DFT results

Task: estimate the GGA-PBEsol result for a two-dimensional crystal of TaSnS2Se2 [Pm] (1 layer).
Answer: density of states within about 0.2 eV of the Fermi level 0.419 states/eV per atom

Q: What does GGA-PBE give for the (001) surface of NiB [Cmcm] (7.4 Å film)?
A: The density of states within about 0.2 eV of the Fermi level is 0.341 states/eV per atom.

Q: What does GGA-PBEsol give for ordered Hf0.25Zr0.75(0001) [P6_3/mmc] (5.1 Å film)?
A: The density of states within about 0.2 eV of the Fermi level is 1.621 states/eV per atom.

Task: estimate the GGA-PBE result for Mn2CoAu [P4/mmm] (remark: not the ground state).
Answer: density of states within about 0.2 eV of the Fermi level 0.476 states/eV per atom, mean Fermi velocity 4.873 10⁵ m/s, spin polarisation near the Fermi level -21.84 % and largest spin moment on one atom 3.476 μB

Task: estimate the GGA-PBE result for fluorite-type PtGa2(110) (6.3 Å film).
Answer: density of states within about 0.2 eV of the Fermi level 0.632 states/eV per atom

Q: What does GGA-PBEsol give for RuIrSi2(110) [P4/mmm] (19.0 Å film)?
A: The density of states within about 0.2 eV of the Fermi level is 0.435 states/eV per atom.

Q: What does PBE+D3(BJ) give for ordered HfTe1.5S1.5 [Pm]?
A: The density of states within about 0.2 eV of the Fermi level is 0.166 states/eV per atom.

Q: What does r²SCAN give for TiRuO4(110) [I4_1md] (9.3 Å film)?
A: The density of states within about 0.2 eV of the Fermi level is 0.530 states/eV per atom.

Q: What does GGA-PBE give for RuIrNiSi6(100) [Imm2] (3.9 Å film)?
A: The density of states within about 0.2 eV of the Fermi level is 0.427 states/eV per atom.

Task: estimate the GGA-PBE result for the (101) surface of BaMn2P2 [I4/mmm] (3.6 Å film).
Answer: density of states within about 0.2 eV of the Fermi level 0.813 states/eV per atom, spin polarisation near the Fermi level -56.66 % and largest spin moment on one atom 3.236 μB

Q: What does GGA-PBE give for LiMnAs(100) [P4/nmm] (7.6 Å film) (remark: not the ground state)?
A: The density of states within about 0.2 eV of the Fermi level is 0.501 states/eV per atom, the spin polarisation near the Fermi level is -0.60 % and the largest spin moment on one atom is 2.947 μB.

Q: What does GGA-PBEsol give for Fe2CoAl [P4/mmm]?
A: The density of states within about 0.2 eV of the Fermi level is 0.938 states/eV per atom, the mean Fermi velocity is 2.415 10⁵ m/s, the spin polarisation near the Fermi level is -60.17 % and the largest spin moment on one atom is 1.942 μB.

Task: estimate the GGA-PBEsol result for Mn2AuAl(110) [Pmmm] (6.7 Å film).
Answer: density of states within about 0.2 eV of the Fermi level 0.854 states/eV per atom, spin polarisation near the Fermi level -57.53 % and largest spin moment on one atom 3.453 μB

Q: What does vdW-DF-cx give for the (001) surface of Ir2Pd3 [Immm] (6.8 Å film)?
A: The density of states within about 0.2 eV of the Fermi level is 1.608 states/eV per atom.

Task: estimate the LDA result for GaSb(100) [I-4m2] (16.3 Å film) (remark: doubtful).
Answer: density of states within about 0.2 eV of the Fermi level 0.427 states/eV per atom

Task: estimate the rSCAN result for C49 TiSi2(001) [Cmcm] (7.1 Å film).
Answer: density of states within about 0.2 eV of the Fermi level 0.424 states/eV per atom

Task: estimate the GGA-PBE result for LaScTe(100) [P4/nmm] (4.4 Å film).
Answer: density of states within about 0.2 eV of the Fermi level 1.672 states/eV per atom

Q: What does GGA-PBE give for a film, in (100) orientation, of SrSi (about 9 Å thick, with Ca for the outermost Sr)?
A: The density of states within about 0.2 eV of the Fermi level is 0.753 states/eV per atom.

Q: What does GGA-PBE give for rock-salt HfN(001) [Fm-3m] (11.3 Å film)?
A: The density of states within about 0.2 eV of the Fermi level is 0.319 states/eV per atom.

Task: estimate the GGA-PBE result for the (10-10) surface of HfZrN2 [R-3m] (4.6 Å film).
Answer: density of states within about 0.2 eV of the Fermi level 0.376 states/eV per atom

Task: estimate the GGA-PBEsol result for AuCuIn4(100) [I422] (6.8 Å film) (remark: doubtful).
Answer: density of states within about 0.2 eV of the Fermi level 0.438 states/eV per atom

Task: estimate the r²SCAN result for MgAlB4(100) [Immm] (4.6 Å film).
Answer: density of states within about 0.2 eV of the Fermi level 0.338 states/eV per atom

Q: What does vdW-DF-cx give for a film, in (100) orientation, of ordered W0.5Mo0.5Si2 (about 9 Å thick ({110} on the underlying tetragonal axes))?
A: The density of states within about 0.2 eV of the Fermi level is 0.479 states/eV per atom.

Task: estimate the GGA-PBEsol result for a (10-10) film of Pt2Al3 (about 11 Å thick, with Ti for the outermost Al).
Answer: density of states within about 0.2 eV of the Fermi level 0.561 states/eV per atom